DFT results

With LDA, we obtain for hafnium lead carbide MAX phase a N(E) within ~0.2 eV of EF of 0.385 states/eV per atom. With PBEsol, we obtain for hexagonal ZrPdGa (P6₃/mmc, hexagonal) a lowest optical phonon frequency at Γ (imaginary shown as negative) of 92.88 cm⁻¹. Calculations on orthorhombic LaAuInGa₂ (Imm2, orthorhombic) with BEEF-vdW yield a formation energy per atom of -0.54 eV/atom. With PET-OMat-S (machine-learned potential), we obtain for cubic Pd₆BBi₂ (Fm3̄m, cubic) (remark: without LO-TO splitting) a highest optical phonon frequency at Γ of 490 cm⁻¹. Calculations on monoclinic MgZnTiO₄ (Cm, monoclinic) with r²SCAN+rVV10 yield a computed minimum direct energy gap of 2.733 eV. With PET-OMat-S (machine-learned potential), we obtain for tetragonal CaSnS₂ (P4/nmm, tetragonal) (starting from the P21/m structure) a cell volume per atom of 24.4 Å^3/atom. Calculations on rhombohedral MnFe₃Si₄ (R3, rhombohedral) with PBEsol yield a N(E) within ~0.2 eV of EF of 0.784 states/eV per atom and a spin polarization near EF of -21.00 %. Calculations on orthorhombic sodium tetrathiophosphate (Na₃PS₄) (Pmn2₁, orthorhombic) (with the lattice vectors of Na₃PSe₄) with PBEsol yield an electron effective mass m* of 0.42 m₀. Calculations on rhombohedral HfTa₂NbC₃ (R3m, rhombohedral) with MS0 yield a N(E) within ~0.2 eV of EF of 0.507 states/eV per atom. With LDA, we obtain for monoclinic CuNbS₃ (P2₁/m, monoclinic) a computed energy band gap of 0.00 eV. With PBEsol, we obtain for tetragonal Mn₃Ir (I4/mmm, tetragonal) (-1.2% (001) biaxial strain) a strain component in the direction normal to (001) of 1.205 %. With HSE06, we obtain for rhombohedral InGa₃Al₄As₈ (R3m, rhombohedral) (with the lattice vectors of InGa₃Al₄P₈) a computed minimum direct energy gap of 1.953 eV. Calculations on Sr2Ni2As2N (C2/m) (-1% uniaxial strain along [001]) with r2SCAN yield a N(E) within ~0.2 eV of EF of 0.565 states/eV per atom, a strain energy of 0.626 meV per atom and a tension-positive uniaxial stress of -1.106 GPa. With r²SCAN+rVV10, we obtain for C5FeO5 (C2/c) (at 3 GPa) an electron effective mass m* of 3.24 m₀. Calculations on monoclinic CsTlIn₂ICl₃ (Pm, monoclinic) with LDA yield a computed energy band gap of 2.06 eV. With MACE-MPA-0 (machine-learned potential), we obtain for trigonal CaMgCu₂Sb₂ (P3̄m1, trigonal) a formation energy per atom of -0.44 eV/atom.